Computed values

Q: What does r²SCAN give for a Ga atom (bonded to 5 O; 3.42 Å from the defect) at an O vacancy (charge 0; the missing O was bonded to 3 Ga; nearest metals Ga at 1.6 Å, Ga at 1.7 Å, Ga at 1.8 Å, Ga at 3.2 Å and Ga at 3.4 Å) in am-Ga₂O₃ (remark: not checked against measurements; a learned potential made the glass; with the core hole its sign may differ)?
A: The initial-state ΔBE(Ga 1s) vs. the Ga mean in the defect-free film is -0.41 eV and the Ga 1s binding energy shift in the initial-state approximation, relative to the same atom without the defect is -0.02 eV.

Task: estimate the PBEsol ΔSCF on r²SCAN+rVV10 geometries result for a Zr atom (in C6H18N3Zr; bonded to 3 N, and to 3 N of the surface) of the adsorbed product of the step N-H* + Zr(NMe2)4 → N-Zr(NMe2)3* + HNMe2 on NH-terminated TiN(111) (1 ML of NH on the sites of the next N layer) (coverage 1.08 per nm²) (remark: its lab check passed, but had no case like this; an idealized termination; its calibration, in a metal, may not carry over; the product may have lower forms; less sure for a transition metal in a compound).
Answer: Zr 3d5/2 BE (vs. EF, one-point calibration to experiment) 180.33 eV

Q: What does transition-state theory with Eckart tunneling on CCSD(T)//ωB97X-D3(BJ) give for the gas-phase ligand exchange CrO2Cl2 + SiH(CH3)3 → CrH(O)2Cl + SiCl(CH3)3 (remark: not checked against measurements; its basis overbinds saddles with such heavy atoms, so the barrier is probably too low)?
A: The log10(k∞/cm³ molecule⁻¹ s⁻¹) at 100 °C is -24.0, the log10(k∞/cm³ molecule⁻¹ s⁻¹) at 200 °C is -22.1, the log10(k∞/cm³ molecule⁻¹ s⁻¹) at 300 °C is -20.8 and the log10(k∞/cm³ molecule⁻¹ s⁻¹) at 400 °C is -19.9.

Task: estimate the PBEsol result for migration of the gold interstitial in α-quartz GeO₂ (path: the lowest for long-range travel along one line, charge +1) (remark: not checked against measurements).
Answer: diffusion energy barrier 0.64 eV